the As_Ga substitutional defect near the Al2O3/In0.5Ga0.5As(001) interface (cation-terminated In0.5Ga0.5As face) (In0.5Ga0.5As side, 0.6 Å from interface 1, i.e. the upper (001) face of In0.5Ga0.5As with cation termination meeting Al2O3) was studied in DFT-HSE06 (remark: one site in one model; this method missed its lab check), where its E(+2/0) − EV, with EV of In0.5Ga0.5As equals 0.39 eV.